Computed values

[ωB97M-V/SMD//B3LYP-D4] third transition state for Si–N bond cleavage by aqueous NH2O⁻ in the silicon nitride cluster model Si(OH)3-NH2, 3 further explicit waters, etchant at 1 mol/L, associative path; at this point: H transfer: Si-N Wiberg bond order (bond to the leaving group) = 0.37, net atomic charge of the silicon centre from intrinsic atomic orbitals = 1.83 e, charge of the departing N atom in the intrinsic atomic orbital basis = -0.77 e